Cd4SSe3 (space group P4/mmm) / DFT-PBEsol / near-Fermi-level density of states (DOS, window half-width ≈ 0.2 eV): 0.238 states/eV per atom
InAgTe2 (space group P-421m), +3% biaxial strain in the (100) plane / vdW-DF-cx (remark: doubtful) / near-Fermi-level density of states (DOS, window half-width ≈ 0.2 eV): 0.271 states/eV per atom
YAuCu4 (space group F-43m), +1.5% biaxial strain in the (001) plane / DFT-PBEsol / near-Fermi-level density of states (DOS, window half-width ≈ 0.2 eV): 0.556 states/eV per atom
Hf1 Os1 (space group Pm3̄m, no. 221) / DFT-PBEsol / near-Fermi-level density of states (DOS, window half-width ≈ 0.2 eV): 0.178 states/eV per atom / direction-averaged ωp: 4.529 eV / bulk resistivity × MFP, directional mean: 22.30 10⁻¹⁶ Ω m²
PtCu (space group P3m1), +0.75% biaxial strain in the (0001) plane / RPBE / near-Fermi-level density of states (DOS, window half-width ≈ 0.2 eV): 0.559 states/eV per atom
Pt1 Ru3 (space group Imm2, no. 44), +2.25% biaxial strain in the (001) plane / RPBE / near-Fermi-level density of states (DOS, window half-width ≈ 0.2 eV): 1.193 states/eV per atom / average band velocity magnitude at EF: 3.647 10⁵ m/s
Ni1 Pd1 Pt2 Si4 (space group Pm, no. 6) / DFT (LDA) / near-Fermi-level density of states (DOS, window half-width ≈ 0.2 eV): 0.280 states/eV per atom
In1 Sb1 Sn2 (space group Fm3̄m, no. 225) / DFT-PBEsol (remark: doubtful) / near-Fermi-level density of states (DOS, window half-width ≈ 0.2 eV): 0.682 states/eV per atom / average band velocity magnitude at EF: 8.845 10⁵ m/s
Bi1 H6 Na1 (space group R3̄, no. 148), -1.5% biaxial strain in the (0001) plane / DFT-r2SCAN (remark: doubtful) / near-Fermi-level density of states (DOS, window half-width ≈ 0.2 eV): 0.033 states/eV per atom
Mn (space group Im3̄m, no. 229) / DFT-PBE / near-Fermi-level density of states (DOS, window half-width ≈ 0.2 eV): 2.038 states/eV per atom / average band velocity magnitude at EF: 2.648 10⁵ m/s / spin polarization ratio near the Fermi energy: 50.91 % / largest local spin magnetic moment μ_spin: 0.792 μ_B; vs measured: Mn (γ): ordered moment 2.3 μB (for Mn, antiferromagnetic state)
IrOTe (space group P3m1) / rev-vdW-DF2 / near-Fermi-level density of states (DOS, window half-width ≈ 0.2 eV): 1.098 states/eV per atom / average band velocity magnitude at EF: 2.288 10⁵ m/s
Ga1 Hg2 Ni3 (space group P4/mmm, no. 123), +1.5% uniaxial strain along [110] / DFT (LDA) / near-Fermi-level density of states (DOS, window half-width ≈ 0.2 eV): 0.576 states/eV per atom
Lu1 Mg2 (space group Fd3̄m, no. 227) / DFT-PBEsol / near-Fermi-level density of states (DOS, window half-width ≈ 0.2 eV): 0.935 states/eV per atom
Hf3 Ta2 (space group P3m1, no. 156) / rSCAN / near-Fermi-level density of states (DOS, window half-width ≈ 0.2 eV): 1.203 states/eV per atom
ordered Si₀.₅Ge₀.₅ (space group P6₃/mmc, no. 194) / DFT-PBE / near-Fermi-level density of states (DOS, window half-width ≈ 0.2 eV): 0.354 states/eV per atom / average band velocity magnitude at EF: 11.41 10⁵ m/s
Sn2BiNbO6 (space group P4/mmm) / vdW-DF-C09 / near-Fermi-level density of states (DOS, window half-width ≈ 0.2 eV): 0.222 states/eV per atom
Cd1 Eu6 In1 (space group P6̄m2, no. 187) / DFT-r2SCAN (remark: doubtful) / near-Fermi-level density of states (DOS, window half-width ≈ 0.2 eV): 1.059 states/eV per atom / spin polarization ratio near the Fermi energy: 15.57 %
ordered InP₀.₂₅As₀.₇₅ (space group Cmmm, no. 65) / DFT-PBE / near-Fermi-level density of states (DOS, window half-width ≈ 0.2 eV): 0.571 states/eV per atom
Ge1 Hf1 Ni1 (space group P4/nmm, no. 129) / DFT-PBE / near-Fermi-level density of states (DOS, window half-width ≈ 0.2 eV): 0.449 states/eV per atom
V2O3 (space group R-3m), +1.6% biaxial strain in the (0001) plane, other dimensions held / DFT-PBEsol / near-Fermi-level density of states (DOS, window half-width ≈ 0.2 eV): 0.448 states/eV per atom / E_strain: 11.52 meV atom⁻¹ / mean biaxial stress (tension positive): 6.269 GPa
CoNiGeSi (space group P21), +1.6% biaxial strain in the (001) plane, other dimensions held / DFT-PBE / near-Fermi-level density of states (DOS, window half-width ≈ 0.2 eV): 0.511 states/eV per atom / E_strain: 6.609 meV atom⁻¹ / mean biaxial stress (tension positive): 5.242 GPa
Mo2 W1 (space group C2/m, no. 12), +5.4% shear strain between [010] and [001] / DFT-PBEsol / near-Fermi-level density of states (DOS, window half-width ≈ 0.2 eV): 0.563 states/eV per atom / E_strain: 21.41 meV atom⁻¹ / shear stress: 8.024 GPa
Ag6 Al1 Bi1 (space group Pmm2, no. 25), on the lattice of Ag6InBi / DFT-PBE / near-Fermi-level density of states (DOS, window half-width ≈ 0.2 eV): 0.323 states/eV per atom
Hf3N2 (space group R3m), +0.8% biaxial strain in the (10-10) plane / DFT-PBE / near-Fermi-level density of states (DOS, window half-width ≈ 0.2 eV): 0.572 states/eV per atom / E_strain: 1.958 meV atom⁻¹ / mean biaxial stress (tension positive): 3.033 GPa
Bi1 Sb1 Te3 (space group C2/m, no. 12) / PBE+D3 (remark: doubtful) / near-Fermi-level density of states (DOS, window half-width ≈ 0.2 eV): 0.044 states/eV per atom
Co1 Ru1 (space group R3̄m, no. 166) / DFT-PBE (remark: not the ground state) / near-Fermi-level density of states (DOS, window half-width ≈ 0.2 eV): 1.381 states/eV per atom / average band velocity magnitude at EF: 4.070 10⁵ m/s / spin polarization ratio near the Fermi energy: -19.34 % / largest local spin magnetic moment μ_spin: 1.123 μ_B
Mo1 N2 V1 (space group P4/mmm, no. 123), on the lattice of HfMoN2 / DFT-PBEsol / near-Fermi-level density of states (DOS, window half-width ≈ 0.2 eV): 0.957 states/eV per atom / average band velocity magnitude at EF: 3.175 10⁵ m/s / spin polarization ratio near the Fermi energy: 20.71 % / largest local spin magnetic moment μ_spin: 1.114 μ_B
MoRu (space group P-6m2), +1.6% biaxial strain in the (0001) plane / DFT-PBEsol / near-Fermi-level density of states (DOS, window half-width ≈ 0.2 eV): 1.002 states/eV per atom / average band velocity magnitude at EF: 4.657 10⁵ m/s / E_strain: 13.15 meV atom⁻¹ / mean biaxial stress (tension positive): 8.691 GPa
Cu2 Hf1 O4 Sn1 (space group Cm, no. 8) / LDA+U / near-Fermi-level density of states (DOS, window half-width ≈ 0.2 eV): 0.104 states/eV per atom
Ni1 Pd1 (space group R3̄m, no. 166), +2% biaxial strain in the (0001) plane / DFT-PBEsol / near-Fermi-level density of states (DOS, window half-width ≈ 0.2 eV): 1.559 states/eV per atom / average band velocity magnitude at EF: 2.924 10⁵ m/s / spin polarization ratio near the Fermi energy: -77.42 % / largest local spin magnetic moment μ_spin: 0.863 μ_B / E_strain: 10.97 meV atom⁻¹ / mean biaxial stress (tension positive): 6.883 GPa
LiCu2 (space group P-3m1), on the lattice of LiAg2 / DFT-PBE / near-Fermi-level density of states (DOS, window half-width ≈ 0.2 eV): 0.351 states/eV per atom / average band velocity magnitude at EF: 8.980 10⁵ m/s
Cd4NSbBr2 (space group I-4m2) / PBE+D3 (remark: doubtful) / near-Fermi-level density of states (DOS, window half-width ≈ 0.2 eV): 0.243 states/eV per atom